Computed values

[scalar-relativistic r²SCAN] boron–nickel neutral-atom pair in isolation, different orbitals for different spins, lowest state found: net number of unpaired spins (0.1 Å apart) = 3, net number of unpaired spins (0.125 Å apart) = 3, net number of unpaired spins (0.15 Å apart) = 3, net number of unpaired spins (0.2 Å apart) = 3, net number of unpaired spins (0.25 Å apart) = 3, net number of unpaired spins (0.3 Å apart) = 3
[r²SCAN-D4//PBE0-D3(BJ)] the gas-phase reaction NbI4 → NbI3 + I (remark: not checked against measurements): bond dissociation enthalpy at 298 K = 278.4 kJ/mol
[r²SCAN-D4//ωB97X-D3(BJ)] ionizing collision of an electron with a free CuS molecule yielding Cu + S⁺ + 2e (remark: not checked against measurements): thermochemical threshold energy at 0 K = 13.55 eV
[HSE06+rVV10 on r²SCAN+rVV10 geometries] one Ir atom on free-standing pristine monolayer GaSe (remark: the same calculation in r2SCAN+rVV10 missed its lab check; may not be converged): energy relative to the free atom (at the transition state for passing through) = -1.56 eV
[r²SCAN+rVV10] bare Cu(111), tetrakis(ethylmethylamido)hafnium adsorbed on a full inhibitor layer of acetylacetone (enol) (bound by Hacac → C5H7O2* + ½ H2; 2.7 per nm²), less one molecule per cell,, 1.48 nm² cell: shortest distance from the molecule's H to the surface's Cu = 2.66 Å, height of the precursor's Hf above the undisturbed layer's top heavy atom = 2.1 Å, net Bader charge of the adsorbed molecule = -0.02 e
[ωB97M-V/SMD//B3LYP-D4] F⁻-induced Si–N bond scission in Si(OH)3-N(SiH3)2 (a cluster representing silicon nitride) in water, 3 added explicit waters, c(etchant) = 1 mol/L, along the associative path (remark: this method missed its lab check; the change with temperature is unreliable; ωB97M-V's Si-N barriers are far below those from measured etch rates): Gibbs energy barrier at 80 °C (largest rise from the reactants or any minimum reached first) = 93.5 kJ/mol, log10 of the Eyring rate per bond in s⁻¹ (80 °C, 1 mol/L of etchant) = -1.0
[harmonic transition-state theory on rev-vdW-DF2] CH2C* → CHC* + H* on the Al-terminated θ-CuAl2(001) surface (remark: this method missed its lab check on barriers; the surface itself rearranges): log10 of the backward rate constant in s⁻¹ (300 °C, per site at unit coverages) = 8.2
[r²SCAN+rVV10] unsupported 5-cation-layer ZrO2 (101) slab cleaved from the tetragonal P42/nmc phase, 3 adsorbed H2O per face per 45 Å² surface unit cell, indices based on a 3.6 × 3.6 × 5.2 Å unit cell (remark: the same calculation in HSE06 missed its lab check; sensitive to the arrangement of H; the k-mesh can miss a band edge): ionisation energy (from the bulk band edge, mean of both faces) = 6.49 eV
[r²SCAN+rVV10] Au_4 supported on non-terminated Ge(100) with a p(2×2) buckled-dimer structure (remark: this method missed its lab check; reactions weren't searched for, so a lower one may exist): energy of a form that breaks surface bonds, relative to the lowest intact form = -0.53 eV
[HSE06] beta-Si3N4, C_{N} center, minimum-energy configuration at every charge state (remark: not checked against measurements): relaxation volume (charge +1, Fermi level at the valence band top) = 1.4 Å³, relaxation volume (charge +1, Fermi level at the conduction band bottom) = 3.6 Å³, slope of the formation energy with tensile biaxial strain in the (001) plane (charge +1, Fermi level at the valence band top) = -235 meV/%, slope of the formation energy with tensile strain under uniaxial stress along [100] (charge +1, Fermi level at the valence band top) = -68 meV/%
[PW6B95-D3(BJ)//ωB97X-D3(BJ) (ωB97X-V for some structures)] the reactant complex of the gas-phase ligand exchange ReCl5 + Si2H6 → ReHCl4 + SiH3SiH2Cl, triplet (remark: not checked against measurements; strong spin-orbit coupling is left out): enthalpy at 298 K relative to the separated reactants = -15.9 kJ/mol
[ωB97M-V//ωB97X-D3(BJ)] the gas-phase dissociation TaOBr2⁻ → TaBr2 + O⁻ (remark: not checked against measurements; a ground state's spin is unsure): dissociation energy at 0 K = 8.58 eV
[CCSD(T)//ωB97X-D3(BJ)] gaseous NHBr, name: bromohydridonitrogen (remark: not checked against measurements; spin-contaminated): vertical ionization energy = 10.16 eV
[r2SCAN] ZnO (P63mc), basal 30° Shockley partial, Burgers vector 1/3⟨1-100⟩, line along ⟨11-20⟩, glide plane (0001), core structure: glide set, unreconstructed, dipole array with cores 15 Å apart (remark: not checked against measurements): shortest Zn-O bond (at the Zn core) = 1.87 Å, longest Zn-O bond (at the Zn core) = 2.04 Å
[r²SCAN on HSE06 geometries] rutile SnO2, V_{Sn}–V_{O} center, charge -1, spin 1/2, about C1 symmetry, nucleus: Sn with 6 O at 2.06 to 2.09 Å, 3.58 Å from the atom with the most spin (remark: the isotropic part lacks core polarization): isotropic ¹¹⁹Sn hyperfine coupling a = 34.1 MHz, axial ¹¹⁹Sn hyperfine coupling b (A∥ = a + 2b) = -0.99 MHz
[rev-vdW-DF2//r²SCAN+rVV10] adsorption structure of HfCl4 on bare, non-hydroxylated α-Al2O3(0001), coverage 0.73 per nm², reacted: split into HfCl3 (on Al and O) and Cl (on Al), 1 Hf-Cl bond opened (remark: not checked against measurements; other products may be lower): reactive adsorption energy from the gas (negative if exothermic) = -4.08 eV